Formula & Case & Theory & Remark & Result \\
\hline
O-precovered Ru(0001) (0.25 ML, hcp sites, 2×2) & C atom (bonded to O and W; one of 3 alike) of intact adsorbed W(CO)6, coverage 0.99 per nm² & r²SCAN on r²SCAN+rVV10 geometries & at best metastable, as a reacted form is lower & C Bader charge (ground state) 0.94 e; Bader atomic charge q(C) in the core-hole final state, hole charge counted 0.26 e; change in adsorbate Bader electron population from the ground state to the core-hole state (overestimates electron transfer) 0.96 \\
α-cristobalite SiO2(101) with 4.9 single silanols per nm² & C atom (in C6H18HfN3; bonded to 2 H, N and C; one of 2 alike) of the adsorbed product of the step O-Hf(NEtMe)3* + NH3 → O-Hf(NH2)(NEtMe)2* + HNEtMe (earlier: Hf(NEtMe)4 binds at O-H and loses NEtMe as HNEtMe), coverage 0.61 per nm² & r²SCAN on r²SCAN+rVV10 geometries & the product may have lower forms & C Bader charge (ground state) 0.40 e; Bader atomic charge q(C) in the core-hole final state, hole charge counted -0.72 e; change in adsorbate Bader electron population from the ground state to the core-hole state (overestimates electron transfer) 0.07; max–min spread in initial-state C 1s chemical shifts among like atoms 0.06 eV \\
bare Mo(110) & C atom (in C2H5; bonded to 2 H and C, and to 3 Mo of the surface) of the adsorbed product of the step ZnEt2 → ZnEt* + Et*, coverage 0.89 per nm² & r²SCAN on r²SCAN+rVV10 geometries & the product may have lower forms & C Bader charge (ground state) -0.49 e; Bader atomic charge q(C) in the core-hole final state, hole charge counted -1.23 e; change in adsorbate Bader electron population from the ground state to the core-hole state (overestimates electron transfer) 0.66 \\